DFT results

When the (101̄0) facet of C14 Laves phase TaCo₂ (12.4 Å film) is calculated with PET-OMat-S (machine-learned potential), the surface energy is 2.6 J m⁻².

When the (001) facet of cobalt (Fd3̄m) (7.5 Å film) is calculated with GGA-PBE (remark: doubtful: it includes the strain energy of another functional's geometry), the surface energy is 2.8 J m⁻². When Co (Fm-3m) is measured, the mean surface energy is 2.282 J/m² (high temperature, near melting point).

When the (010) facet of tantalum pentoxide (Pmmn) (6.6 Å film) is calculated with optB86b-vdW (remark: doubtful: it includes the strain energy of another functional's geometry), the surface energy is 1.0 J m⁻².

We ran MACE-MPA-0 (machine-learned potential) on the (100) surface of Ga2AlBi3 (I-4m2) (4.5 Å film) and found that its surface energy is 0.3 J m⁻².